First-principles data

According to DFT-r2SCAN, AgAu₃ [No. 164] has a phonon resistivity ρph perpendicular to c at T = 300 K of 2.842 micro-ohm cm, a c-axis resistivity due to electron-phonon scattering at 300 K of 4.695 micro-ohm cm, an electron-phonon coupling constant λ of 0.221 and a mean free path of electrons at 300 K of 28.75 nm.
At the DFT-PBEsol level, NaInSe₂ [No. 166] shows an elastic constant C33 of 61.10 GPa, an elastic constant C44 of 22.96 GPa, a Poisson's ratio (Hill) of 0.250, a longitudinal wave velocity of the polycrystalline aggregate of 3.832 km/s, a transverse wave speed cT in a polycrystalline solid of 2.213 km/s and a θD from the mean sound velocity of 254.6 K.